Compound; Space group; Functional; Result
Li3Al2; R-3m; PET-OMAD-S (machine-learned potential); incompressibility 38 GPa
hexagonal La2O2S; P-3m1; PET-OMAD-S (machine-learned potential); "modulus of rigidity (Hill average) 41.95 GPa; aggregate Young's modulus Y (VRH) 109.5 GPa; isotropic Poisson ratio (VRH) 0.305; longitudinal acoustic velocity (polycrystalline average) 5.085 km s⁻¹; vt (polycrystal) 2.692 km s⁻¹; Debye temperature ΘD from the average sound velocity 332.2 K"